First-principles data

Task: estimate the optB88-vdW//r2SCAN+rVV10 result for the reaction Ru(dmbd)(CO)3 → RuC9H10O3* (in which the surface's O-H bond parts; Ru(dmbd)(CO)3 = tricarbonyl(2,3-dimethylbutadiene)ruthenium) on hydroxylated hexagonal La2O3(0001), with 10.0 OH per nm² (1.20 nm² cell) (remark: not checked against measurements; the slab has a lower form; the surface has many forms, and lower ones may exist).
Answer: reaction energy with the products still adsorbed, referenced to the separated reactants -1.20 eV